At the DFT-r2SCAN level, Zr₆FeGe₂ (zirconium iron germanide) (P6̄2m, No. 189) shows a d ln μ/d ln V of the magnetic moment μ of 4.42 and a bulk modulus (K) of 106 GPa.

At the DFT-r2SCAN level, GdTiGe (gadolinium titanium germanide) (P4/nmm, No. 129) shows a d ln μ/d ln V of the magnetic moment μ of 0.14 and a bulk modulus (K) of 86.2 GPa.

According to r2SCAN+rVV10, SrCoP (strontium cobalt phosphide) (P4/nmm, No. 129) has a d ln μ/d ln V of the magnetic moment μ of 0.94 and a bulk modulus (K) of 40.4 GPa.

According to DFT-r2SCAN, Co₃Sn₂ intermetallic (Pnma, No. 62) has a d ln μ/d ln V of the magnetic moment μ of 1.20 and a bulk modulus (K) of 124 GPa.

At the DFT-r2SCAN level, La₂FeGa₁₀ intermetallic (I4/mmm, No. 139) shows a d ln μ/d ln V of the magnetic moment μ of 0.89 and a bulk modulus (K) of 77.3 GPa.

At the DFT-r2SCAN level, La2Mn3CuGe4 (P-4m2) shows a d ln μ/d ln V of the magnetic moment μ of 0.53 and a bulk modulus (K) of 83.6 GPa.

At the DFT-r2SCAN level, EuZnGe (europium zinc germanide) (P6₃/mmc, No. 194) shows a d ln μ/d ln V of the magnetic moment μ of 0.02 and a bulk modulus (K) of 53.0 GPa.

According to DFT-r2SCAN, FeNi6Ga (P4/mmm) has a d ln μ/d ln V of the magnetic moment μ of 0.55 and a bulk modulus (K) of 206 GPa.